Calculations on LiCuSc2Se4 (I-42m) with r2SCAN yield a min. optical phonon freq. at Γ (imag. as negative) of 60.26 cm^-1. With PBEsol, we obtain for GaGe2Sb (I-42d) a min. optical phonon freq. at Γ (imag. as negative) of 55.23 cm^-1. Calculations on AgCuAl2Te4 (silver copper aluminum telluride) (I-4) (+3% biaxial strain parallel to (100)) with r2SCAN yield a min. optical phonon freq. at Γ (imag. as negative) of 46.23 cm^-1, an average ε∞ of 8.274 and a directionally averaged long-wavelength refractive index of 2.877. Calculations on Ca4PAsBr2 (P2/m) with PET-OMAD-S (machine-learned potential) yield a min. optical phonon freq. at Γ (imag. as negative) of 62.85 cm^-1. Calculations on intermetallic MoNi2Al (P4/mmm) (sheared by +3% between the [110] and [001] axes) with r2SCAN yield a min. optical phonon freq. at Γ (imag. as negative) of 157.5 cm^-1. With r2SCAN, we obtain for corundum V2O3 (R-3c) (ε_biax = -3% in the (10-10) plane, all other strains zero) (remark: doubtful) a min. optical phonon freq. at Γ (imag. as negative) of 218.0 cm^-1. Calculations on LiThNSe (R-3m) (sheared by +2.25% between the [11-20] and [1-100] axes) with HSE06 yield a min. optical phonon freq. at Γ (imag. as negative) of 84.16 cm^-1. Calculations on intermetallic CoRh2Au (I-4m2) with PBEsol yield a min. optical phonon freq. at Γ (imag. as negative) of 126.3 cm^-1. Calculations on Al3Ga2Sb2As3 (Cm) (-0.5% biaxial strain in the (001) plane) with PBEsol yield a min. optical phonon freq. at Γ (imag. as negative) of 49.72 cm^-1. With r2SCAN, we obtain for YSc2InN4 (yttrium scandium indium nitride) (Cmmm) (+1% biaxial strain parallel to (001)) a min. optical phonon freq. at Γ (imag. as negative) of 116.3 cm^-1. Calculations on ScSeCl (Pmmn) with SevenNet-l3i5+D3(BJ) (machine-learned potential) yield a min. optical phonon freq. at Γ (imag. as negative) of 66.34 cm^-1. Calculations on TaMo3CN3 (P3m1) with PBEsol yield a min. optical phonon freq. at Γ (imag. as negative) of 39.83 cm^-1. Calculations on δ′-Ti2N (I41/amd) (+2% biaxial strain parallel to (001)) with LDA yield a min. optical phonon freq. at Γ (imag. as negative) of 220.4 cm^-1. With PET-MAD-S 1.6 (machine-learned potential), we obtain for Ba2Cu2STeSe (Cm) (-1% biaxial strain parallel to (001)) a min. optical phonon freq. at Γ (imag. as negative) of 56.17 cm^-1. With PET-OMat-S (machine-learned potential), we obtain for TiNiPd2 (P4/mmm) (at 9 GPa) a min. optical phonon freq. at Γ (imag. as negative) of 139.1 cm^-1. Calculations on GeSiCSn (P-4m2) with PBEsol yield a min. optical phonon freq. at Γ (imag. as negative) of 41.90 cm^-1.